PBEsol gives Sr4Sb4Bi3P in I4mm (remark: doubtful: the cell and its end members may not have kept one structure) an energy of mixing from SrSbP and SrSbBi in the P4/nmm structure of 28.39 meV/atom.
RPBE predicts that Sr2Sb2BiP in Imma (remark: doubtful: it includes the strain energy of another functional's geometry) has an energy of mixing from SrSbP and SrSbBi in the P4/nmm structure of 35.41 meV/atom.